At the DFT-r2SCAN level, Fe_{Co} (4-fold site) in Co₁₂Hf₂Si₇ (space group P6̄) (1/24 substitution) (remark: doubtful: the moment doesn't fit the electron count, so bands are partly filled on this k-mesh) shows a M_tot per cell of 14.57 Bohr magnetons and a largest local spin magnetic moment μ_spin of 2.497 Bohr magnetons. According to AK13, W_{Na}⁰ (site 2 of 3) in LiNa₃O₅W (space group P1̄) (40 atoms/cell) has a M_tot per cell of 1 Bohr magnetons. At the PBEsol+SOC level, Cr substituting for Nb in NbCo2 (space group Fd-3m) (1 in 8) (remark: doubtful) shows a M_tot per cell of 6.028 Bohr magnetons. According to DFT-PBEsol, Cu_{W} in wolframite-type O₄WZn (1/4 substitution) has a M_tot per cell of 1 Bohr magnetons and a largest local spin magnetic moment μ_spin of 0.332 Bohr magnetons. According to WC, Au_{Rh} in NiPdRhZr (space group Pmmm) (1/8 substitution) (remark: doubtful) has a M_tot per cell of 0.009 Bohr magnetons. According to DFT (LDA), Ir_{Sn} in O₄Sn₂Ti (space group P4₂/mbc) (1/8 substitution) has a M_tot per cell of 1 Bohr magnetons and a largest local spin magnetic moment μ_spin of 0.639 Bohr magnetons. At the DFT (LDA) level, V_{Si}⁰ (site 5 of 6) in GeSi₅ (space group R3) (48 atoms/cell) shows a M_tot per cell of 0.000 Bohr magnetons and a largest local spin magnetic moment μ_spin of 0.000 Bohr magnetons. According to DFT-r2SCAN, Pd_{Cr} in rock-salt CrN (space group Fm3̄m) (1/16 substitution) (remark: not the ground state; doubtful) has a M_tot per cell of 45.29 Bohr magnetons. According to r2SCAN+rVV10, S_{F} (site 1 of 3) in F₅MnSr (space group C2/c) (1/20 substitution) (remark: not the ground state) has a M_tot per cell of 15 Bohr magnetons and a largest local spin magnetic moment μ_spin of 3.393 Bohr magnetons. At the LAK level, In_{Mg} (4-fold site) in Mg₄RbSb₃ (space group R3̄m) (1/16 substitution) (remark: doubtful: the moment doesn't fit the electron count, so bands are partly filled on this k-mesh) shows a M_tot per cell of 0.556 Bohr magnetons and a largest local spin magnetic moment μ_spin of 0.104 Bohr magnetons. At the DFT-r2SCAN level, Co_{Ca} in CaO₃Sn (space group R3̄) (1/8 substitution) shows a M_tot per cell of 3 Bohr magnetons and a largest local spin magnetic moment μ_spin of 2.635 Bohr magnetons. At the DFT-r2SCAN level, V_{S}⁰ (next to 1 Mo and 2 Sn) in a sheet of MoS₆SnW (27 atoms/cell) (remark: doubtful: the moment doesn't fit the electron count, so bands are partly filled on this k-mesh) shows a M_tot per cell of 1.5 Bohr magnetons and a largest local spin magnetic moment μ_spin of 0.814 Bohr magnetons.